Calculated properties

alpha-quartz SiO2 (P3221), Au on Si's site, charge +1, spin 1, about C1 symmetry, nucleus: O with 2 Si at 1.59 to 1.63 Å, 4.06 Å from the atom with the most spin | hybrid DFT (HSE06) | principal ¹⁷O hyperfine value (smallest in size) 2.79 MHz | principal ¹⁷O hyperfine value (middle in size) 2.90 MHz | principal ¹⁷O hyperfine value (largest in size) -11.6 MHz | core-polarization part of the isotropic ¹⁷O hyperfine coupling 3.97 MHz
rocksalt MgO/BeO (110) superlattice, 5 and 1 cation planes in turn, stress-free, space group Pm, pseudocubic axes a ≤ b, single domain at 0 K and fixed strain | DFT (PBEsol) (remark: not checked against measurements; r2SCAN+rVV10 misses the rise in permittivity seen in real (Be,Mg)O films) | permittivity between fields of ±1 MV/cm (normal to the layers) 9.18 | polarization induced by 1 MV/cm (normal to the layers) 0.72 μC/cm² | energy density stored at 1 MV/cm (normal to the layers) 0.36 J/cm³
e + BF₂(NH₂) → F + BF(NH₂)+ + 2e (dissociative ionization, gas phase) | B2GP-PLYP-D3(BJ)//ωB97X-D3(BJ) (remark: not checked against measurements) | thermochemical threshold energy at 0 K 14.42 eV
Si(100)-(2×1), with one OH and one H on each dimer, and every OH on the same side of the row, inhibitor layer of aniline (bound by aniline → C6H6N* + H*, opening a bond of the surface), 1.18 nm² cell | rev-vdW-DF2//r2SCAN+rVV10 (remark: r2SCAN+rVV10 missed its lab check on layers' densities and losses; this layer may not form) | saturation coverage (until sites run out or further molecules gain over 0.5 eV less than the first) 2.5 molecules per nm²
scandium trialuminide (Pm3̄m, No. 221), Pᵢ | LAK + defect scattering theory (remark: not checked against measurements; a host atom left its site as it relaxed) | residual resistivity in the dilute limit 17.1 μΩ cm per at.%
polar orthorhombic Hf₀.₅Zr₀.₅O₂ containing Sn on 6.25% of cation sites and uncompensated V_O on 1.56% of O sites, stress-free, one quasi-random Hf15Zr15Sn2O63 cell, uniform polarization reversal with the polar and spacer layers swapping roles | HSE06 on r2SCAN+rVV10 geometries (remark: another path to the same state is lower) | theoretical band gap (at the transition state) 3.9 eV
Pd_3 cluster on the clean TiN(100) surface, unreacted with the surface | RPBE (remark: the same calculation in r2SCAN+rVV10 missed its lab check) | energy of the heaped or upright form less the flat-lying form -0.04 eV
MgAu₂Ga (P6₃/mmc, No. 194), (11-20) top surface, current in that plane and perpendicular to [1-100], single crystal with fully diffuse surfaces | r2SCAN + a Boltzmann size-effect model (remark: not checked against measurements; its bulk resistivity comes from a calculation that missed its lab check) | thin-film resistivity at 295 K (5 nm thick) 39.5 μΩ cm | thin-film resistivity at 295 K (10 nm thick) 31.0 μΩ cm | thin-film resistivity at 295 K (20 nm thick) 25.6 μΩ cm
CaF2 (Fm-3m), interstitial H, in its lowest form at each charge | hybrid DFT (HSE06) (remark: not checked against measurements) | lowest principal value of the elastic dipole (positive if it expands the crystal) (charge +1, Fermi level at the valence band top) 1.1 eV | middle principal value of the elastic dipole (positive if it expands the crystal) (charge +1, Fermi level at the valence band top) 2.0 eV | highest principal value of the elastic dipole (positive if it expands the crystal) (charge +1, Fermi level at the valence band top) 7.6 eV
non-crystalline Ga-Zn oxide of metal composition Ga:Zn = 1:2, Zn atom (bonded to 4 O; 2.87 Å from the defect) at an O vacancy holding one H (charge +1; as H on metal; the missing O was bonded to 2 Ga and 1 Zn; nearest metals Ga at 1.7 Å, Zn at 2.9 Å, Ga at 3.0 Å, Zn at 3.4 Å and Zn at 3.4 Å) | LAK on r2SCAN geometries (remark: such values missed their lab check; a learned potential made the glass; the sign means little, as η is near 1) | quadrupole coupling C_Q of ⁶⁷Zn 9.8 MHz
2H-molybdenum ditelluride (P6₃/mmc, No. 194), Ru_{Mo} | hybrid DFT (HSE06) | emission width at 300 K (electron capture at charge +1) 0.18 eV
gaseous Al(CH3CH2CH2CH2)(CH3)2, 10 Pa in 100 Pa of N2 | r2SCAN-D4//PBE0-D3(BJ) (remark: not checked against measurements) | log10 of the equilibrium fraction of formula units that are monomers (100 °C) 0.0 | log10 of the equilibrium fraction of formula units that are monomers (200 °C) 0.0 | log10 of the equilibrium fraction of formula units that are monomers (300 °C) 0.0 | log10 of the equilibrium fraction of formula units that are monomers (400 °C) 0.0
CsCl-type LuPd (Pm3̄m, No. 221), averaged over orientations, single crystal with fully diffuse surfaces | r2SCAN + spin-orbit coupling + a Boltzmann size-effect model (remark: not checked against measurements; its bulk resistivity comes from a calculation that missed its lab check) | thin-film resistivity at 295 K (5 nm thick) 16.8 μΩ cm | thin-film resistivity at 295 K (10 nm thick) 12.5 μΩ cm | thin-film resistivity at 295 K (20 nm thick) 10.2 μΩ cm | thin-film resistivity at 295 K (50 nm thick) 8.94 μΩ cm
amorphous In2O3, O atom (bonded to 3 In; 3.10 Å from the defect) at an O vacancy (charge 0; the missing O was bonded to 4 In; nearest metals In at 2.0 Å, In at 2.0 Å, In at 2.4 Å, In at 2.7 Å and In at 4.0 Å) | DFT (r2SCAN) (remark: such values missed their lab check; a learned potential made the glass; it may ionize in a larger cell) | quadrupole coupling C_Q of ¹⁷O 4.57 MHz | field-gradient asymmetry η 0.35
indium gallium zinc oxide (R3m, No. 160), Sn_{Ga} | r2SCAN with HSE06 band edges + a hydrogenic model with r2SCAN's band mass (remark: the host's gap may be too narrow; this method missed its lab check) | transition level above valence band (+1/0) 3.00 eV | transition level below conduction band (+1/0) 0.03 eV
LaIn₃ (Pm3̄m, No. 221), r2SCAN structure | DFT (r2SCAN) | mean Fermi velocity 8.69 ×10⁵ m/s
the reaction SiClI* → SiI* + Cl* on Co/Si-terminated CoSi(100) | rev-vdW-DF2 (remark: this method missed its lab check) | activation barrier from the adsorbed reactant 0.25 eV
Ru_5 on single-layer WSe₂, lowest form found, unreacted with the surface | rev-vdW-DF2 (remark: the same calculation in r2SCAN+rVV10 missed its lab check; rests on an intact structure that is metastable against reacting with the surface) | energy to split into adsorbed clusters of 3 and 2 atoms 4.42 eV
CH₃C adsorbed on the Si-terminated Mo₃Si(110) surface | r2SCAN+rVV10//rev-vdW-DF2 (remark: the same calculation in rev-vdW-DF2 missed its lab check) | formation energy (against CH4(g) and H2(g)) 2.08 eV
non-crystalline In-Ga oxide of metal composition In:Ga = 2:1, In atom (with a share of the trapped electrons; neighbours O at 2.19, 2.30, 2.31, 2.38 and 2.53 Å; nearest metal In at 3.03 Å; 1.86 Å from the defect) at an O vacancy (charge 0; the missing O was bonded to 4 In; nearest metals In at 1.9 Å, In at 2.1 Å, In at 2.2 Å, In at 2.6 Å and In at 3.6 Å) | DFT (r2SCAN) (remark: such values missed their lab check, which had only other elements; a learned potential made the glass; it may ionize in a larger cell) | quadrupole coupling C_Q of ¹¹⁵In 196 MHz | field-gradient asymmetry η 0.52
3C-SiC:Al (F-43m, [Al] = 1.5×10²¹ cm⁻³, 3.12% of C sites), periodic array of neutral dopants, at the undoped r2SCAN lattice, no spin-orbit coupling | DFT (r2SCAN) (remark: not checked against measurements) | shift on doping of the lowest level into which the conduction band edge splits (minority spin) -0.075 eV | spectral weight of the lowest level into which the conduction band edge splits (minority spin) 29 % | shift on doping of the second-lowest level into which the conduction band edge splits (minority spin) 0.100 eV | spectral weight of the second-lowest level into which the conduction band edge splits (minority spin) 66 %
amorphous Si3N4 with 4.3 NH2 and 4.3 NH per nm², reaction ZrCl4 → ZrCl3* + Cl*, 1.16 nm² cell, gas at 10 Pa | transition-state theory on r2SCAN+rVV10 (remark: this method missed its lab check on sticking probabilities; its edge-sharing tetrahedra may be unusually reactive; one patch of a glass that a learned potential made; other bonds change too; the product can fall back, so it assumes a further step that takes 1 s; the slab has a lower form; with estimated vibrations) | log10 of the net rate per site in s⁻¹, ignoring competing reactions (150 °C) -3.1 | log10 of the net rate per site in s⁻¹, ignoring competing reactions (250 °C) -0.9 | log10 of the net rate per site in s⁻¹, ignoring competing reactions (350 °C) -0.8 | log10 of the net rate per site in s⁻¹, ignoring competing reactions (450 °C) -1.0
substitutional P impurity at a lattice site 4.5 Å beneath the (0001) surface of Ti | rev-vdW-DF2 (remark: this method missed its lab check on pure metals; magnetic, but relaxed without spin) | substitution energy (P taken from gaseous PH3 minus 3/2 H2, Ti returned to solid Ti) -2.44 eV
sapphire (alumina), Cr_{Al}, net spin 1 μB at charge +2 and 2 μB at charge +1 | HISS + one-dimensional multiphonon theory with HSE06 coupling (remark: such values missed their lab check badly, and real capture can be far faster) | direct multiphonon capture cross-section at 300 K (hole capture at charge +1) 1.6e-22 cm²